We ran DFT-r2SCAN on Sr3WCr2MnCu2 (P-3m1) and found that its mass per unit volume is 5.13 g cm⁻³, its decomposition energy ΔE$_d$ (compound minus competing phases) is 76 meV atom⁻¹, its cohesive energy of the solid is 3.45 eV per atom and its density of states at the Fermi energy is 0.35 per eV per atom.
When VOsSi (Pnma) is calculated with DFT-r2SCAN, the mass per unit volume is 10.75 g cm⁻³, the decomposition energy ΔE$_d$ (compound minus competing phases) is 35 meV atom⁻¹, the cohesive energy of the solid is 6.29 eV per atom and the density of states at the Fermi energy is 0.32 per eV per atom.
We ran DFT-r2SCAN on SrCr3Ga5 (P4/nmm) and found that its mass per unit volume is 6.03 g cm⁻³, its decomposition energy ΔE$_d$ (compound minus competing phases) is 63 meV atom⁻¹, its cohesive energy of the solid is 3.17 eV per atom and its density of states at the Fermi energy is 0.32 per eV per atom.
When cubic MgSb$_2$S$_4$ (Fd$\bar{3}$m) is calculated with DFT-r2SCAN, the mass per unit volume is 3.79 g cm⁻³, the decomposition energy ΔE$_d$ (compound minus competing phases) is 119 meV atom⁻¹ and the cohesive energy of the solid is 3.25 eV per atom.
We ran DFT-r2SCAN on tetragonal MgInO$_2$ (P4$_2$/mmc) and found that its mass per unit volume is 5.07 g cm⁻³, its decomposition energy ΔE$_d$ (compound minus competing phases) is 325 meV atom⁻¹ and its cohesive energy of the solid is 4.38 eV per atom.
When ThRe3O3 (Cmme) is calculated with DFT-r2SCAN, the mass per unit volume is 14.32 g cm⁻³, the decomposition energy ΔE$_d$ (compound minus competing phases) is 232 meV atom⁻¹, the cohesive energy of the solid is 7.22 eV per atom and the density of states at the Fermi energy is 0.45 per eV per atom.
We ran r2SCAN+rVV10 on MoO3 (P21/c) and found that its mass per unit volume is 4.97 g cm⁻³ and its cohesive energy of the solid is 5.69 eV per atom. Measurements on MoO3 (molybdite, orthorhombic, Pnma) find a density of 4.692 g/cm³ (294 K). Measurements on MoO3 (orthorhombic, Pnma) find a cohesive energy of 2136 kJ/mol (atomization energy at 0 K).
When orthorhombic Ni$_2$MoO$_6$ (Pbcn) is calculated with r2SCAN+U, the mass per unit volume is 5.80 g cm⁻³ and the decomposition energy ΔE$_d$ (compound minus competing phases) is 125 meV atom⁻¹.
We ran r2SCAN+rVV10 on trigonal ZnAl$_2$SnO$_6$ (P$\bar{3}$m1) and found that its mass per unit volume is 5.01 g cm⁻³, its decomposition energy ΔE$_d$ (compound minus competing phases) is 273 meV atom⁻¹, its cohesive energy of the solid is 5.35 eV per atom and its density of states at the Fermi energy is 0.06 per eV per atom.
We ran DFT-r2SCAN on GdCu3O3 (P2/c) and found that its mass per unit volume is 6.74 g cm⁻³, its decomposition energy ΔE$_d$ (compound minus competing phases) is 40 meV atom⁻¹ and its cohesive energy of the solid is 5.08 eV per atom.
We ran r2SCAN+rVV10 on Zn3ZrS5 (Pmn21) (no spin) and found that its mass per unit volume is 4.11 g cm⁻³ and its cohesive energy of the solid is 4.16 eV per atom.
We ran DFT-r2SCAN on orthorhombic Cs$_3$Mn$_3$InAsF$_9$ (C222) and found that its mass per unit volume is 5.12 g cm⁻³, its decomposition energy ΔE$_d$ (compound minus competing phases) is 79 meV atom⁻¹ and its cohesive energy of the solid is 4.06 eV per atom.
When trigonal SnIrTeSe$_6$ (P312) is calculated with r2SCAN+rVV10, the mass per unit volume is 6.78 g cm⁻³, the decomposition energy ΔE$_d$ (compound minus competing phases) is 241 meV atom⁻¹, the cohesive energy of the solid is 3.37 eV per atom and the density of states at the Fermi energy is 0.76 per eV per atom.
When hexagonal CrZnP$_2$ (P6$_3$/mmc) is calculated with DFT-r2SCAN, the mass per unit volume is 4.94 g cm⁻³, the cohesive energy of the solid is 3.12 eV per atom and the density of states at the Fermi energy is 0.325 per eV per atom.
When rhombohedral Ga$_6$Bi (R$\bar{3}$m) is calculated with DFT-r2SCAN, the mass per unit volume is 5.81 g cm⁻³, the cohesive energy of the solid is 2.74 eV per atom and the density of states at the Fermi energy is 0.024 per eV per atom.
When rhombohedral MoAgSbS (R3m) is calculated with r2SCAN+rVV10, the mass per unit volume is 7.55 g cm⁻³ and the cohesive energy of the solid is 3.97 eV per atom.
When triclinic MnAl$_2$Sn (P$\bar{1}$) is calculated with DFT-r2SCAN, the mass per unit volume is 4.81 g cm⁻³, the decomposition energy ΔE$_d$ (compound minus competing phases) is 48 meV atom⁻¹, the cohesive energy of the solid is 3.57 eV per atom and the density of states at the Fermi energy is 0.29 per eV per atom.
We ran DFT-r2SCAN on HfMnZn2 (Pmn21) and found that its mass per unit volume is 9.57 g cm⁻³, its decomposition energy ΔE$_d$ (compound minus competing phases) is 4 meV atom⁻¹, its cohesive energy of the solid is 3.36 eV per atom and its density of states at the Fermi energy is 0.46 per eV per atom.
When tetragonal Mo$_2$SiO$_5$ (I4$_1$md) (non-spin-polarized) is calculated with DFT-r2SCAN, the mass per unit volume is 5.04 g cm⁻³, the cohesive energy of the solid is 5.76 eV per atom and the density of states at the Fermi energy is 0.261 per eV per atom.
When monoclinic SbSe$_2$ (C2/m) is calculated with r2SCAN+rVV10, the mass per unit volume is 5.79 g cm⁻³ and the cohesive energy of the solid is 2.96 eV per atom.
When monoclinic CuCo$_2$Se$_3$ (P2$_1$/m) is calculated with r2SCAN+rVV10, the mass per unit volume is 7.05 g cm⁻³, the decomposition energy ΔE$_d$ (compound minus competing phases) is 95 meV atom⁻¹, the cohesive energy of the solid is 3.93 eV per atom and the density of states at the Fermi energy is 0.36 per eV per atom.
We ran DFT-r2SCAN on Y5N4 (I4/m) and found that its mass per unit volume is 5.57 g cm⁻³, its decomposition energy ΔE$_d$ (compound minus competing phases) is 27 meV atom⁻¹, its cohesive energy of the solid is 6.13 eV per atom and its density of states at the Fermi energy is 0.20 per eV per atom.
When Cu2Sb-type manganese aluminum germanide is calculated with DFT-r2SCAN, the mass per unit volume is 5.76 g cm⁻³, the decomposition energy ΔE$_d$ (compound minus competing phases) is 20 meV atom⁻¹, the cohesive energy of the solid is 3.76 eV per atom and the density of states at the Fermi energy is 0.31 per eV per atom. In the lab, it shows a density of 5.65 g/cm³ (tetragonal).
When BaAs2O6 (P4132) is calculated with DFT-PBEsol, the mass per unit volume is 5.39 g cm⁻³ and the decomposition energy ΔE$_d$ (compound minus competing phases) is 59 meV atom⁻¹.
When Ti3RePt (I4mm) is calculated with DFT-PBEsol, the mass per unit volume is 11.50 g cm⁻³, the decomposition energy ΔE$_d$ (compound minus competing phases) is 33 meV atom⁻¹ and the density of states at the Fermi energy is 0.48 per eV per atom.
When cubic V$_6$SnSb (Pm$\bar{3}$) is calculated with DFT-r2SCAN, the mass per unit volume is 7.61 g cm⁻³, the decomposition energy ΔE$_d$ (compound minus competing phases) is 16 meV atom⁻¹, the cohesive energy of the solid is 4.43 eV per atom and the density of states at the Fermi energy is 0.87 per eV per atom.
We ran r2SCAN+U+rVV10 on CuFe2Cl6 (Cc) and found that its mass per unit volume is 3.00 g cm⁻³ and its decomposition energy ΔE$_d$ (compound minus competing phases) is 100 meV atom⁻¹.
We ran r2SCAN+rVV10 on HgReO3 (P4/nmm) and found that its mass per unit volume is 9.11 g cm⁻³, its decomposition energy ΔE$_d$ (compound minus competing phases) is 74 meV atom⁻¹, its cohesive energy of the solid is 4.80 eV per atom and its density of states at the Fermi energy is 0.20 per eV per atom.
We ran DFT-r2SCAN on Zr2SiN4 (Pnma) and found that its mass per unit volume is 5.47 g cm⁻³, its decomposition energy ΔE$_d$ (compound minus competing phases) is 263 meV atom⁻¹ and its cohesive energy of the solid is 6.40 eV per atom.
When tetragonal ordered CdTe$_{0.5}$Se$_{0.5}$ (P$\bar{4}$m2) is calculated with r2SCAN+rVV10, the mass per unit volume is 5.71 g cm⁻³, the decomposition energy ΔE$_d$ (compound minus competing phases) is 10 meV atom⁻¹ and the cohesive energy of the solid is 2.58 eV per atom.
When SrCaAu2As2 (P-3m1) is calculated with DFT-r2SCAN, the mass per unit volume is 7.90 g cm⁻³, the decomposition energy ΔE$_d$ (compound minus competing phases) is -1 meV atom⁻¹, the cohesive energy of the solid is 3.77 eV per atom and the density of states at the Fermi energy is 0.03 per eV per atom.
We ran DFT-r2SCAN on HfV6Rh (P4/nmm) and found that its mass per unit volume is 8.40 g cm⁻³, its decomposition energy ΔE$_d$ (compound minus competing phases) is 45 meV atom⁻¹, its cohesive energy of the solid is 5.18 eV per atom and its density of states at the Fermi energy is 1.15 per eV per atom.